Relaxed structures from a DFT study of Re at the Σ9 (114)[1-10] symmetric tilt grain boundary in bcc W

They can include metastable forms and reference structures, such as a clean host or a free molecule. Learned potentials proposed many of the starting structures, and made any amorphous part.

A slab (ReW135), relaxed in r2SCAN with the first 16 atoms held:
136
Lattice="8.9633 0 0 0 9.507 0 0 0 37.62" pbc="T T F"
W 1.118 1.803 18.178
W 5.6 1.803 18.178
W 3.359 6.556 18.178
W 7.84 6.556 18.178
W 3.359 2.422 19.539
W 7.84 2.422 19.539
W 1.118 7.175 19.539
W 5.6 7.175 19.539
W 1.118 4.515 19.801
W 5.6 4.515 19.801
W 3.359 9.269 19.801
W 7.84 9.269 19.801
W 1.118 1.886 20.932
W 5.6 1.886 20.932
W 3.359 6.64 20.932
W 7.84 6.64 20.932
W 7.833 2.383 6.502
W 1.11 7.112 6.51
W 5.588 7.113 6.51
Re 3.352 2.419 6.577
W 3.355 4.886 7.148
W 1.12 0.128 7.16
W 5.586 0.128 7.16
W 7.836 4.89 7.162
W 1.113 2.867 7.76
W 5.598 2.867 7.76
W 3.354 7.615 7.784
W 7.836 7.616 7.779
W 3.354 0.747 8.51
W 7.836 0.761 8.506
W 1.114 5.513 8.517
W 5.595 5.513 8.517
W 3.356 3.433 9.328
W 7.838 3.426 9.324
W 1.113 8.183 9.322
W 5.598 8.183 9.323
W 1.114 1.304 10.052
W 5.595 1.304 10.052
W 3.355 6.055 10.056
W 7.836 6.059 10.06
W 1.115 3.929 10.796
W 5.596 3.929 10.796
W 3.356 8.685 10.797
W 7.838 8.686 10.799
W 3.355 1.807 11.53
W 7.837 1.808 11.533
W 1.114 6.562 11.537
W 5.596 6.562 11.537
W 3.356 4.455 12.292
W 7.837 4.456 12.293
W 1.115 9.209 12.29
W 5.597 9.209 12.29
W 1.116 2.346 13.044
W 5.598 2.346 13.044
W 3.357 7.099 13.045
W 7.838 7.101 13.045
W 3.357 0.231 13.774
W 7.839 0.232 13.774
W 1.116 4.984 13.773
W 5.599 4.984 13.773
W 3.357 2.865 14.52
W 7.838 2.864 14.521
W 1.116 7.618 14.522
W 5.597 7.618 14.522
W 1.116 0.739 15.262
W 5.597 0.739 15.262
W 3.356 5.493 15.263
W 7.838 5.493 15.263
W 1.116 3.401 16.029
W 5.597 3.401 16.029
W 3.357 8.155 16.028
W 7.838 8.155 16.029
W 3.357 1.266 16.787
W 7.839 1.266 16.787
W 1.116 6.019 16.786
W 5.598 6.019 16.786
W 3.359 3.977 17.467
W 7.84 3.977 17.467
W 1.118 8.731 17.467
W 5.599 8.731 17.467
W 3.359 4.044 21.601
W 7.841 4.044 21.601
W 1.118 8.798 21.601
W 5.6 8.798 21.601
W 3.358 1.349 22.344
W 7.84 1.349 22.344
W 1.117 6.103 22.343
W 5.599 6.103 22.344
W 1.117 3.485 23.084
W 5.599 3.485 23.084
W 3.358 8.239 23.084
W 7.84 8.239 23.084
W 1.118 0.825 23.851
W 5.6 0.825 23.851
W 3.359 5.578 23.851
W 7.841 5.578 23.851
W 3.359 2.949 24.574
W 7.84 2.949 24.574
W 1.118 7.702 24.574
W 5.599 7.702 24.574
W 3.358 0.308 25.321
W 7.839 0.308 25.321
W 1.117 5.062 25.321
W 5.599 5.062 25.321
W 1.116 2.42 26.072
W 5.598 2.42 26.072
W 3.357 7.174 26.072
W 7.839 7.174 26.072
W 3.357 4.537 26.822
W 7.839 4.537 26.822
W 1.117 9.29 26.822
W 5.598 9.291 26.822
W 3.357 1.913 27.557
W 7.838 1.913 27.557
W 1.116 6.666 27.557
W 5.598 6.666 27.557
W 1.117 4.037 28.291
W 5.599 4.037 28.291
W 3.358 8.791 28.291
W 7.839 8.791 28.291
W 1.116 1.367 29.102
W 5.598 1.367 29.102
W 3.357 6.12 29.102
W 7.838 6.12 29.102
W 3.357 3.467 29.841
W 7.839 3.467 29.841
W 1.117 8.221 29.841
W 5.598 8.221 29.841
W 3.355 0.739 30.454
W 7.836 0.739 30.454
W 1.114 5.492 30.454
W 5.596 5.492 30.454
W 1.114 2.982 31.11
W 5.596 2.982 31.11
W 3.355 7.736 31.11
W 7.837 7.736 31.11

A slab (ReW135), relaxed in r2SCAN with the first 16 atoms held:
136
Lattice="8.9633 0 0 0 9.507 0 0 0 37.62" pbc="T T F"
W 1.118 1.803 18.178
W 5.6 1.803 18.178
W 3.359 6.556 18.178
W 7.84 6.556 18.178
W 3.359 2.422 19.539
W 7.84 2.422 19.539
W 1.118 7.175 19.539
W 5.6 7.175 19.539
W 1.118 4.515 19.801
W 5.6 4.515 19.801
W 3.359 9.269 19.801
W 7.84 9.269 19.801
W 1.118 1.886 20.932
W 5.6 1.886 20.932
W 3.359 6.64 20.932
W 7.84 6.64 20.932
W 3.352 2.372 6.504
W 7.834 2.372 6.504
W 1.113 7.123 6.504
W 5.595 7.123 6.505
W 1.115 0.13 7.159
W 5.596 0.13 7.159
W 3.356 4.884 7.158
W 7.838 4.884 7.158
W 1.116 2.86 7.775
W 5.598 2.86 7.775
W 3.357 7.613 7.775
W 7.839 7.613 7.775
W 3.357 0.757 8.51
W 7.838 0.757 8.51
W 1.116 5.51 8.51
W 5.598 5.51 8.511
W 3.358 3.426 9.322
W 7.84 3.426 9.322
W 1.117 8.18 9.322
W 5.599 8.18 9.322
W 1.116 1.302 10.056
W 5.598 1.302 10.056
W 3.357 6.056 10.056
W 7.839 6.056 10.056
W 1.117 3.929 10.799
W 5.599 3.929 10.799
W 3.358 8.683 10.798
W 7.84 8.683 10.798
W 3.357 1.806 11.534
W 7.839 1.806 11.534
W 1.116 6.56 11.534
W 5.598 6.56 11.534
W 3.358 4.454 12.29
W 7.84 4.454 12.29
W 1.117 9.207 12.29
W 5.599 9.207 12.29
W 1.118 2.345 13.044
W 5.6 2.345 13.044
W 3.359 7.099 13.044
W 7.84 7.099 13.044
W 3.359 0.23 13.773
W 7.841 0.23 13.773
W 1.119 4.984 13.773
W 5.6 4.984 13.773
W 3.359 2.864 14.521
W 7.84 2.864 14.521
W 1.118 7.617 14.521
W 5.599 7.617 14.521
W 1.117 0.738 15.262
W 5.599 0.738 15.262
W 3.358 5.492 15.262
W 7.84 5.492 15.262
W 1.117 3.401 16.029
W 5.599 3.401 16.029
W 3.358 8.155 16.029
W 7.84 8.155 16.029
W 3.358 1.265 16.787
W 7.84 1.265 16.786
W 1.117 6.019 16.786
W 5.599 6.019 16.786
W 3.36 3.977 17.466
W 7.841 3.977 17.466
W 1.119 8.73 17.467
W 5.6 8.731 17.467
W 3.359 4.045 21.6
W 7.841 4.045 21.6
W 1.118 8.798 21.601
W 5.6 8.798 21.601
W 3.358 1.351 22.345
W 7.84 1.35 22.344
W 1.118 6.103 22.343
W 5.599 6.103 22.343
W 1.118 3.486 23.084
W 5.6 3.486 23.084
W 3.359 8.239 23.082
W 7.84 8.239 23.083
W 1.118 0.825 23.85
W 5.601 0.825 23.85
W 3.359 5.579 23.852
W 7.841 5.579 23.851
W 3.359 2.95 24.572
W 7.841 2.951 24.572
W 1.118 7.702 24.574
W 5.601 7.702 24.574
W 3.359 0.309 25.32
W 7.84 0.309 25.319
W 1.118 5.063 25.322
W 5.6 5.063 25.322
W 1.118 2.422 26.072
W 5.598 2.422 26.071
W 3.358 7.173 26.069
W 7.84 7.175 26.073
W 3.359 4.542 26.83
W 7.84 4.538 26.823
W 1.12 9.291 26.822
W 5.597 9.291 26.822
W 3.358 1.916 27.544
W 7.839 1.916 27.553
W 1.117 6.668 27.559
W 5.598 6.668 27.559
W 1.117 4.04 28.295
W 5.601 4.04 28.295
W 3.359 8.789 28.282
W 7.841 8.793 28.286
W 1.122 1.37 29.1
W 5.594 1.37 29.1
W 3.358 6.128 29.113
W 7.839 6.121 29.106
W 3.358 3.475 29.835
W 1.116 8.226 29.84
W 5.602 8.226 29.84
W 7.84 3.464 29.851
Re 3.356 0.744 30.396
W 7.838 0.746 30.444
W 1.124 5.484 30.454
W 5.589 5.484 30.455
W 1.133 2.963 31.107
W 5.577 2.963 31.107
W 7.837 7.741 31.107
W 3.357 7.829 31.113

A slab (ReW135), relaxed in r2SCAN with the first 16 atoms held:
136
Lattice="8.9633 0 0 0 9.507 0 0 0 37.62" pbc="T T F"
W 1.118 1.803 18.178
W 5.6 1.803 18.178
W 3.359 6.556 18.178
W 7.84 6.556 18.178
W 3.359 2.422 19.539
W 7.84 2.422 19.539
W 1.118 7.175 19.539
W 5.6 7.175 19.539
W 1.118 4.515 19.801
W 5.6 4.515 19.801
W 3.359 9.269 19.801
W 7.84 9.269 19.801
W 1.118 1.886 20.932
W 5.6 1.886 20.932
W 3.359 6.64 20.932
W 7.84 6.64 20.932
W 3.35 2.37 6.504
W 7.832 2.37 6.504
W 1.11 7.122 6.504
W 5.591 7.122 6.504
W 1.112 0.128 7.158
W 5.594 0.128 7.158
W 3.353 4.882 7.158
W 7.835 4.882 7.158
W 1.114 2.858 7.774
W 5.596 2.858 7.774
W 3.355 7.612 7.775
W 7.836 7.612 7.775
W 3.354 0.755 8.509
W 7.836 0.755 8.509
W 1.114 5.509 8.51
W 5.595 5.509 8.51
W 3.356 3.425 9.322
W 7.837 3.425 9.322
W 1.115 8.178 9.322
W 5.597 8.178 9.322
W 1.114 1.301 10.056
W 5.596 1.301 10.056
W 3.355 6.054 10.056
W 7.836 6.054 10.056
W 1.115 3.928 10.798
W 5.596 3.928 10.798
W 3.356 8.681 10.798
W 7.837 8.681 10.798
W 3.355 1.805 11.534
W 7.837 1.805 11.534
W 1.114 6.558 11.534
W 5.596 6.558 11.534
W 3.356 4.453 12.29
W 7.838 4.453 12.29
W 1.115 9.206 12.29
W 5.597 9.206 12.29
W 1.116 2.344 13.044
W 5.598 2.344 13.044
W 3.357 7.098 13.044
W 7.839 7.098 13.044
W 3.358 0.23 13.773
W 7.839 0.23 13.773
W 1.117 4.983 13.773
W 5.598 4.983 13.773
W 3.357 2.863 14.521
W 7.839 2.863 14.521
W 1.116 7.616 14.521
W 5.598 7.616 14.521
W 1.116 0.738 15.262
W 5.597 0.738 15.262
W 3.357 5.491 15.262
W 7.838 5.491 15.262
W 1.116 3.401 16.028
W 5.598 3.401 16.028
W 3.357 8.154 16.029
W 7.838 8.154 16.029
W 3.357 1.265 16.786
W 7.839 1.265 16.786
W 1.116 6.018 16.787
W 5.598 6.018 16.786
W 3.359 3.977 17.466
W 7.84 3.977 17.466
W 1.118 8.731 17.466
W 5.6 8.73 17.466
W 3.359 4.044 21.601
W 7.841 4.044 21.602
W 1.119 8.798 21.601
W 5.6 8.798 21.601
W 3.358 1.35 22.343
W 7.84 1.349 22.342
W 1.118 6.103 22.344
W 5.599 6.103 22.344
W 1.117 3.485 23.084
W 5.599 3.485 23.084
W 3.358 8.239 23.084
W 7.84 8.239 23.084
W 3.359 5.578 23.85
W 1.119 0.825 23.851
W 5.6 0.825 23.851
W 7.841 5.578 23.852
W 3.359 2.949 24.574
W 7.841 2.948 24.577
W 1.119 7.702 24.573
W 5.599 7.702 24.573
W 3.358 0.311 25.321
W 7.84 0.306 25.319
W 1.118 5.062 25.32
W 5.599 5.062 25.321
W 1.115 2.421 26.073
W 5.6 2.421 26.074
W 3.358 7.176 26.072
W 7.839 7.173 26.072
W 3.358 4.539 26.819
W 7.84 4.537 26.825
W 1.117 9.293 26.823
W 5.599 9.293 26.823
W 3.357 1.915 27.561
W 7.839 1.921 27.561
W 1.117 6.666 27.556
W 5.598 6.666 27.556
W 1.127 4.041 28.288
W 5.59 4.041 28.288
W 3.358 8.792 28.291
W 7.84 8.793 28.29
W 1.115 1.367 29.098
W 5.6 1.367 29.099
W 3.357 6.117 29.103
W 7.839 6.107 29.098
Re 7.839 3.462 29.828
W 1.117 8.217 29.84
W 5.598 8.217 29.84
W 3.358 3.463 29.854
W 5.606 5.495 30.449
W 7.837 0.715 30.451
W 3.356 0.753 30.452
W 1.106 5.494 30.451
W 1.05 2.994 31.089
W 5.662 2.995 31.089
W 3.355 7.73 31.107
W 7.837 7.724 31.109
